Calculated properties

CoFe4Ni7 (P-1); r²SCAN; mean atoms-in-molecules (AIM) charge on Fe: 0.37 e; mean atoms-in-molecules (AIM) charge on Co: 0.11 e; mean atoms-in-molecules (AIM) charge on Ni: -0.23 e
Ca8As5At (I-4); r²SCAN+rVV10; mean atoms-in-molecules (AIM) charge on Ca: 1.39 e; mean atoms-in-molecules (AIM) charge on As: -2.05 e; mean atoms-in-molecules (AIM) charge on At: -0.89 e
GeK3Te3 (C2/c); r²SCAN+rVV10; mean atoms-in-molecules (AIM) charge on K: 0.80 e; mean atoms-in-molecules (AIM) charge on Ge: 0.36 e; mean atoms-in-molecules (AIM) charge on Te: -0.92 e
Ir2PdSc3Sn3 (P-62m); r²SCAN; mean atoms-in-molecules (AIM) charge on Sc: 1.60 e; mean atoms-in-molecules (AIM) charge on Ir: -1.80 e; mean atoms-in-molecules (AIM) charge on Pd: -1.09 e; mean atoms-in-molecules (AIM) charge on Sn: -0.03 e
Ag2PdY (Cmcm); r²SCAN; mean atoms-in-molecules (AIM) charge on Y: 1.77 e; mean atoms-in-molecules (AIM) charge on Pd: -0.80 e; mean atoms-in-molecules (AIM) charge on Ag: -0.49 e
Bi2CsRbSn2 (P3m1); r²SCAN+rVV10; mean atoms-in-molecules (AIM) charge on Cs: 0.68 e; mean atoms-in-molecules (AIM) charge on Rb: 0.72 e; mean atoms-in-molecules (AIM) charge on Sn: -0.11 e; mean atoms-in-molecules (AIM) charge on Bi: -0.60 e
Mg6Sc2Zr (P6/mmm); r²SCAN; mean atoms-in-molecules (AIM) charge on Sc: -0.42 e; mean atoms-in-molecules (AIM) charge on Zr: -3.06 e
ScMnPt2 (I4/mmm); r²SCAN; mean atoms-in-molecules (AIM) charge on Sc: 1.67 e; mean atoms-in-molecules (AIM) charge on Mn: 0.85 e; mean atoms-in-molecules (AIM) charge on Pt: -1.26 e
AuLa4Se2Te (P2/m); r²SCAN+rVV10; mean atoms-in-molecules (AIM) charge on La: 1.55 e; mean atoms-in-molecules (AIM) charge on Au: -1.80 e; mean atoms-in-molecules (AIM) charge on Te: -1.44 e; mean atoms-in-molecules (AIM) charge on Se: -1.48 e
SrMgF4 (Cmc21); r²SCAN; mean atoms-in-molecules (AIM) charge on Sr: 1.74 e; mean atoms-in-molecules (AIM) charge on Mg: 1.79 e; mean atoms-in-molecules (AIM) charge on F: -0.88 e
Ni7P4Y2 (Pmn21); r²SCAN; mean atoms-in-molecules (AIM) charge on Y: 1.75 e; mean atoms-in-molecules (AIM) charge on Ni: -0.05 e; mean atoms-in-molecules (AIM) charge on P: -0.78 e
Sc12In3Sn (P4/mmm); r²SCAN; mean atoms-in-molecules (AIM) charge on Sc: 0.86 e; mean atoms-in-molecules (AIM) charge on In: -2.44 e; mean atoms-in-molecules (AIM) charge on Sn: -2.41 e
FeCoAlB2 (Amm2); r²SCAN; mean atoms-in-molecules (AIM) charge on Fe: -0.16 e; mean atoms-in-molecules (AIM) charge on Co: -0.35 e; mean atoms-in-molecules (AIM) charge on Al: 1.92 e; mean atoms-in-molecules (AIM) charge on B: -0.71 e
Ge3Pt9Tb2 (C2/c); r²SCAN; mean atoms-in-molecules (AIM) charge on Tb: 1.77 e; mean atoms-in-molecules (AIM) charge on Pt: -0.63 e; mean atoms-in-molecules (AIM) charge on Ge: 0.70 e
LiPSr (P63/mmc); r²SCAN; mean atoms-in-molecules (AIM) charge on Li: 0.85 e; mean atoms-in-molecules (AIM) charge on Sr: 1.41 e; mean atoms-in-molecules (AIM) charge on P: -2.26 e
Ca4Zn3F14 (P-62m); r²SCAN; mean atoms-in-molecules (AIM) charge on Ca: 1.71 e; mean atoms-in-molecules (AIM) charge on Zn: 1.52 e; mean atoms-in-molecules (AIM) charge on F: -0.81 e
Ba3Fe2O9Pb (P-3m1); r²SCAN+U; mean atoms-in-molecules (AIM) charge on Ba: 1.59 e; mean atoms-in-molecules (AIM) charge on Pb: 2.12 e; mean atoms-in-molecules (AIM) charge on Fe: 1.95 e; mean atoms-in-molecules (AIM) charge on O: -1.20 e
C15H13KN2OS2 (P-1); r²SCAN+rVV10; mean atoms-in-molecules (AIM) charge on K: 0.85 e; mean atoms-in-molecules (AIM) charge on C: 0.16 e; mean atoms-in-molecules (AIM) charge on O: -1.14 e; mean atoms-in-molecules (AIM) charge on N: -1.29 e; mean atoms-in-molecules (AIM) charge on H: 0.05 e; mean atoms-in-molecules (AIM) charge on S: -0.14 e
BaEu2F8 (C2/m); r²SCAN; mean atoms-in-molecules (AIM) charge on Ba: 1.76 e; mean atoms-in-molecules (AIM) charge on Eu: 2.32 e; mean atoms-in-molecules (AIM) charge on F: -0.80 e
AgCa4Mg (P4/mmm); r²SCAN; mean atoms-in-molecules (AIM) charge on Ca: 1.10 e; mean atoms-in-molecules (AIM) charge on Mg: -2.29 e; mean atoms-in-molecules (AIM) charge on Ag: -2.11 e
Co2NiSc5 (I4/mcm); r²SCAN; mean atoms-in-molecules (AIM) charge on Sc: 1.34 e; mean atoms-in-molecules (AIM) charge on Co: -1.95 e; mean atoms-in-molecules (AIM) charge on Ni: -2.79 e
Ba6Sb2AsN (P21/c); r²SCAN+rVV10; mean atoms-in-molecules (AIM) charge on Ba: 1.26 e; mean atoms-in-molecules (AIM) charge on Sb: -1.89 e; mean atoms-in-molecules (AIM) charge on As: -1.87 e; mean atoms-in-molecules (AIM) charge on N: -1.90 e
AuPd3Zr8 (P4/mmm); r²SCAN; mean atoms-in-molecules (AIM) charge on Pd: -1.55 e; mean atoms-in-molecules (AIM) charge on Au: -1.50 e
Al4Ni3Pt (P4/mmm); r²SCAN; mean atoms-in-molecules (AIM) charge on Ni: -1.85 e; mean atoms-in-molecules (AIM) charge on Pt: -2.10 e; mean atoms-in-molecules (AIM) charge on Al: 1.91 e